Calculated properties

1. rubidium carbodiimide (Rb2CN2) [C2/m]: PET-MAD-S 1.6 (machine-learned potential) lowest zone-center optical phonon frequency (negative if imaginary) 52.09 cm-1